isolated Cu adatom on Al(111) with 25% Ag in the top layer
functional: DFT (PBEsol)
remark: the same calculation in r2SCAN+rVV10 missed its lab check on metal adatoms; the added element's arrangement is assumed
E_ads (vs. isolated atom, negative = bound): -3.046 eV

CdTe (cadmium telluride), H interstitial
functional: hybrid DFT (HSE06)
remark: spin-orbit coupling matters here, and is left out
(+/−) transition level above the valence band: 1.29 eV
(+/−) transition level below the conduction band: 0.28 eV

ordered Hf₀.₅Zr₀.₅O₂ (space group Pc), W–F defect pair (W_Hf–F_O), polar orthorhombic phase, Hf and Zr in alternate (001) planes, charge 0, spin 3/2, on the O site with 2 Hf and 1 Zr at a mean 2.11 Å, about C1 symmetry, nucleus: O with 2 Zr at 2.01 to 2.14 Å and 1 W at 2.06 Å, 2.06 Å from the atom with the most spin
functional: r2SCAN on HSE06 geometries
remark: the sign means little, as η is near 1
eQV_zz/h at the ¹⁷O nucleus: -2.10 MHz

InAs (indium arsenide), Pb atom occupying an In lattice site, net charge +1 e
functional: DFT (r2SCAN)
shortest Pb–As distance around Pb (×4): 2.72 Å

oxidation by aqueous ClO⁻ of the Si–H bond in silicon modeled as a Si(SiH₃)F₂–H cluster, 1 M etchant, +3 explicit H2O, multi-step oxidation
functional: DLPNO-CCSD(T)/CBS//B3LYP-D4 plus ωB97M-V/SMD solvation
remark: this method missed its lab check
G_rel of the reactant complex (RC) at 25 °C, with the infinitely separated reactants set to zero: 34.0 kJ/mol
Gibbs free energy of the intermediate (adduct) relative to the separated reactants at 25 °C: -11.0 kJ/mol
Gibbs energy of the second transition state relative to the separated reactants, H–O forms, Si–H breaks and O–Cl breaks, 25 °C: 34.9 kJ/mol
free energy of the product complex with respect to the isolated reactants at 25 °C: -420.4 kJ/mol

Al-terminated NiAl(100) with subsurface interstitial C, 1.5 C atoms/nm², lowest-energy site within 2.15 Å below the surface
functional: rev-vdW-DF2
remark: this method missed its lab check on pure metals; the clean slab may be magnetic; a host atom moved far off its site; metastable, as a structure with a displaced host atom lies lower
reaction energy for CH₄(g) → C(absorbed) + 2 H₂(g) (negative if exothermic): 3.15 eV

hexagonal La2O3 (space group P-3m1), Hf on La's site next to a vacancy of O, charge -2, spin 3/2, on the O site with 4 La at a mean 2.39 Å, about C3v symmetry, nucleus: O with 1 Hf at 2.02 Å and 3 La at 2.43 to 2.67 Å, 2.67 Å from the atom with the most spin, mean of 3 alike
functional: hybrid DFT (HSE06)
remark: the ground state is unsure
integrated p spin density inside the atomic PAW sphere: 0.026 electrons

Ga dangling bond back-bonded to three N atoms near the interface of SiO₂ on the polar faces of GaN, 0.7 Å into the GaN from interface 1, the Ga face, (0001), of GaN against SiO2, total charge 0, reaction: among the atoms of Ga-F + H2O, a step that breaks Ga-F, Ga-O and Ga-O and forms Ga-O, Ga-O and Ga-F
functional: RPBE
remark: one path at one site in one model; not checked against measurements
reaction energy: -1.53 eV